Calculated properties

1. hydroxylated MgO(111) surface (13.1 bridging OH per nm²) after substitution of 1.1 OH per nm² with Cl, 0.92 nm² surface cell: r2SCAN+rVV10 (remark: from a provisional projection) mean ICOHP per Cl-Mg bond, added Cl with 3 Mg neighbors -0.92 eV, average Cl–Mg ICOBI of added Cl atoms coordinated to 3 Mg 0.11